## Co<sub>2</sub>PdFe (I4/mmm), biaxially strained by +1.2% in the (001) plane
WC results
mean density of states in a window of roughly ±0.2 eV centred on E<sub>F</sub>: 1.032 states/eV per atom
mean magnitude of the group velocity on the Fermi surface: 3.120 10⁵ m/s
spin polarisation near the Fermi level: -70.95 %
maximum local spin moment: 2.797 μB

## SnCdMg<sub>2</sub>O<sub>4</sub> (Pm), P = 4 GPa
rev-vdW-DF2 results
remark: doubtful: the cells may differ in a second way, such as a distortion that only some of them made, so their differences needn't come from the stated change
hole effective mass (harmonic mean over directions): 0.679 mₑ

## HfSiC<sub>2</sub> (P3m1), biaxially strained by -1.5% in the (11-20) plane
DFT-PBE results
E<sub>strain</sub>: 6.338 meV/atom
avg. in-plane stress (+ = tension): -5.072 GPa

## Hg<sub>2</sub>ScSbO<sub>6</sub> (Fm-3m)
DFT-r2SCAN results
remark: doubtful: it includes the strain energy of another functional's geometry
enthalpy of formation: -1.44 eV per atom

## ordered Si<sub>0.5</sub>Ge<sub>0.5</sub> (Fm-3m), at the lattice parameters of SiSn
RPBE results
remark: doubtful
mean magnitude of the group velocity on the Fermi surface: 13.04 10⁵ m/s

## Al<sub>3</sub>PAs<sub>2</sub> (Imm2)
DFT (LDA) results
bulk modulus: 80 GPa

## AlBN<sub>2</sub> (Pmm2)
vdW-DF2 results
computed band gap: 2.69 eV

## CdHgSe2 (P3m1)
PET-OMAD-S (machine-learned potential) results
volume: 28.5 Å³ per atom